DFT results

diffusion of Cl along the Σ11 (332)[1-10] symmetric tilt GB in fcc Cu
functional: RPBE
remark: the same calculation in r2SCAN missed its lab check
activation energy including any defect formation (along [1-10]): 0.74 eV
activation energy including any defect formation (along [11-3]): 1.31 eV
activation energy in the easiest direction minus the bulk's: -0.51 eV
activation energy in the easiest direction minus the bulk's, plus the segregation energy: -1.33 eV